lithium rhodium silicide (LiRhSi2) (space group P4/nmm, No. 129) / SevenNet-l3i5 (machine-learned potential) / volume: 14.0 Å³/atom
Ir-Rh-Al-Ga compound Ir2Rh4Al3Ga3 (space group Pmmm, No. 47) / rev-vdW-DF2 (remark: doubtful: the average over energy may be far from the value at the Fermi level itself, and can even change the other way) / density of states within about 0.4 eV of the Fermi level: 0.383 states/eV per atom
C12H36Br2P4Tc (space group I-42m), at 1 GPa / PBEsol / density of states within about 0.4 eV of the Fermi level: 0.060 states/eV per atom / spin polarisation near the Fermi level: -70.76 % / largest spin moment on one atom: 0.890 μB
CsNa2OCl (space group P4/mbm, No. 127) / MACE-MPA-0 (machine-learned potential) / volume: 25.7 Å³/atom
potassium lanthanum chloride (KLaCl4) (space group P4/mmm, No. 123) / HSE06 / bulk modulus: 29 GPa
Hg-Ag-Al compound Hg4AgAl3 (space group P4/mmm, No. 123) / optB86b-vdW / volume: 20.2 Å³/atom
lanthanum copper oxide (La2Cu2O5) (space group Pbam, No. 55), +1.2% biaxial strain in the (001) plane / LDA / density of states within about 0.4 eV of the Fermi level: 0.247 states/eV per atom
Sr4GeSeCl2 (space group P2/m, No. 10) / PBEsol (remark: without LO-TO splitting) / top optical phonon: 175 cm-1
magnesium mercury zinc selenide (Mg2Hg3Zn2Se7) (space group R3m, No. 160) / HSE06 / volume: 26.7 Å³/atom
KGaSiS4 (space group I-4, No. 82), I-4 order with 33% unlike pairs / HSE12s / calculated band gap: 3.77 eV
Ti6Ge2Pt (space group P-62m, No. 189), on the lattice of Ti6Ge2Si / r2SCAN / mean distance to the nearest neighbour: 2.599 Å / mean distance from the Pt site to its 9 nearest neighbours: 2.628 Å
gallium aluminum nitride (Ga7AlN8) (space group Cm, No. 8), at 4 GPa / r2SCAN / mean electron mass: 0.21 m_e
MoSeTe (space group P63mc) / rev-vdW-DF2 / volume: 22.8 Å³/atom
Ti3FeS6 (space group R-3) / PBEsol+DMFT / largest lasting moment of a d shell in the paramagnet: 1.093 μB / largest instantaneous moment of a d shell: 1.909 μB / mass enhancement of the quasiparticles: 1.708
Ca3MgC4N8 (space group R-3m, No. 166) / PBEsol / energy of formation: -0.85 eV/atom
C10H7As3 (space group P-1, No. 2) / r2SCAN+rVV10 / mean electron mass: 0.86 m_e
gold gallium sulfide (AuGaS2) (space group I-42d, No. 122) / SCAN0 / calculated smallest direct gap: 1.804 eV
sodium silver hafnium sulfide (NaAg3HfS4) (space group P-43m, No. 215) / r2SCAN / mean electron mass: 0.33 m_e
barium iridium zinc sulfide (Ba2IrZnS6) (space group Fm-3m, No. 225) / PBEsol / density of states within about 0.2 eV of the Fermi level: 1.266 states/eV per atom / shear modulus (Hill average): 12.93 GPa / Young's modulus (Hill average): 36.67 GPa / elastic constant C11: 108.8 GPa / elastic constant C12: 58.27 GPa / elastic constant C44: 7.96 GPa
TiSi2O6 (space group C2, No. 5), +1.2% uniaxial strain along [010] / r2SCAN / volume: 14.5 Å³/atom
LaHfSbO6 (space group P312) / BLYP / lowest optical phonon at the zone centre (negative if imaginary): 88.20 cm⁻¹
scheelite-type LuVO4 (space group I41/a), +2.25% shear strain between [001] and [100] / PET-OMat-S (machine-learned potential) / energy relative to the unstrained cell: 0.986 meV/atom / shear stress: 1.207 GPa
NbMoSi3C5 (space group P3m1, No. 156) / SevenNet-l3i5 (machine-learned potential) (remark: without LO-TO splitting) / top optical phonon: 864 cm-1
Ga4AlSb5 (space group Cm) / LDA / calculated smallest direct gap: 0.252 eV; vs observed: Al0.2Ga0.8Sb (alloy, F-43m): band gap 0.94 eV (300 K, cast ingot, p-type 8.6e17 to 2.8e18 cm-3, optical)
Ta2Nb2CN3 (space group Cm, No. 8), -3% uniaxial strain along [100] / HSE06 / calculated band gap: 0.00 eV
Sr3Sc4O9 (space group R3) / r2SCAN (remark: doubtful) / hole mass (harmonic mean over directions): 1.389 m_e
manganese cobalt gallium silicide (Mn4Co2GaSi) (space group P-4m2, No. 115) / PET-OMat-S (machine-learned potential) / shear modulus (Hill average): 104.0 GPa / Young's modulus (Hill average): 262.7 GPa / elastic constant C11: 345.0 GPa / elastic constant C12: 72.27 GPa / elastic constant C13: 140.1 GPa / elastic constant C33: 271.5 GPa
Ga2GeTe (space group Pmn21, No. 31) / MACE-MPA-0 (machine-learned potential) / volume: 27.3 Å³/atom
niobium carbide (Nb3C2) (space group P4/mbm, No. 127) / OFR2 / density of states within about 0.2 eV of the Fermi level: 0.444 states/eV per atom
rubidium potassium sodium phosphide (RbKNaP) (space group P63mc, No. 186) / SevenNet-l3i5 (machine-learned potential) / elastic constant C44: 10.12 GPa / Poisson's ratio (Hill average): 0.276 / longitudinal speed of sound in a polycrystal: 3.602 km/s / transverse speed of sound in a polycrystal: 2.003 km/s / elastic Debye temperature: 206.9 K
La2NBi (space group P4/nmm, No. 129) / sX-LDA / calculated band gap: 0.00 eV
tin lead silicide (Sn2Pb3Si3) (space group Amm2, No. 38), -1.5% biaxial strain in the (001) plane / PET-MAD-S 1.6 (machine-learned potential) / energy relative to the unstrained cell: 3.078 meV/atom / mean in-plane stress, positive in tension: -1.058 GPa